Sr₂ScPd₇P₃ (space group I4̄m2), Ba-on-Sr substitution, substituted fraction x = 1/4; r²SCAN; lattice parameter a: 4.184 angstrom; c: 26.94 angstrom; doped-site bond distance d_avg, averaged over the 15 nearest neighbours: 3.254 angstrom; relative change in volume per atom: 1.493 %
Zr₄C₃P (space group P6₃/mmc); r²SCAN; lattice parameter a: 3.404 angstrom; c: 23.00 angstrom
NpFe₄Al₈ (space group I4/mmm), Si-on-Al substitution (14-fold site), 6.25% Si substitution; GGA-PBEsol; lattice parameter a: 8.588 angstrom; c: 4.935 angstrom; doped-site bond distance d_avg, averaged over the 14 nearest neighbours: 2.816 angstrom; relative change in volume per atom: -0.835 %
Ge₂C (space group I4̄m2); r²SCAN; lattice parameter a: 3.481 angstrom; c: 14.94 angstrom; density: 5.771 g/cm³; average nearest-neighbour interatomic distance: 2.099 angstrom; shortest nearest-neighbor distance: 2.045 angstrom
Mn₃Co₂Pt₂Ni₅ (space group Pm); GGA-PBEsol; lattice parameter a: 5.107 angstrom; lattice parameter b: 3.560 angstrom; c: 8.037 angstrom
V₅S₈ (pentavanadium octasulfide) (space group C2/m), B-on-S substitution (site 2 of 3), substituted fraction x = 1/16; r²SCAN; lattice parameter a: 11.39 angstrom; lattice parameter b: 6.675 angstrom; c: 7.966 angstrom; doped-site bond distance d_avg, averaged over the 3 nearest neighbours: 2.010 angstrom; relative change in volume per atom: -0.526 %
Y2RhPd (space group Fm-3m); r²SCAN; lattice parameter a: 6.912 angstrom; density: 7.785 g/cm³; average nearest-neighbour interatomic distance: 2.993 angstrom; shortest nearest-neighbor distance: 2.993 angstrom
chalcopyrite magnesium germanium diarsenide, Au-on-Mg substitution, substituted fraction x = 1/8; r²SCAN; lattice parameter a: 5.984 angstrom; c: 10.96 angstrom; doped-site bond distance d_avg, averaged over the 4 nearest neighbours: 2.551 angstrom; relative change in volume per atom: -0.516 %
HfTi₂TaN₄ (space group P3m1), Zr-on-Ta substitution (site 1 of 2), 25% Zr substitution; r²SCAN; lattice parameter a: 3.010 angstrom; c: 21.23 angstrom; doped-site bond distance d_avg, averaged over the 6 nearest neighbours: 2.248 angstrom; relative change in volume per atom: 0.916 %
CaSiN₂ (calcium silicon nitride) (space group I4̄2d), Sb-on-Si substitution, substituted fraction x = 1/16; HSE; lattice parameter a: 5.238 angstrom; c: 7.147 angstrom; doped-site bond distance d_avg, averaged over the 4 nearest neighbours: 2.068 angstrom; relative change in volume per atom: 2.360 %
NbWCr2 (space group P4/mmm), Mo substituting for W, 1 in 8; r²SCAN; lattice parameter a: 4.307 angstrom; c: 3.044 angstrom; doped-site bond distance d_avg, averaged over the 8 nearest neighbours: 2.636 angstrom; relative change in volume per atom: -0.034 %
TaW3N4 (space group Pmm2), Sb substituting for W (site 2 of 3), 1 in 12; r²SCAN; lattice parameter a: 2.887 angstrom; lattice parameter b: 2.934 angstrom; c: 10.09 angstrom; doped-site bond distance d_avg, averaged over the 6 nearest neighbours: 2.409 angstrom; relative change in volume per atom: 3.557 %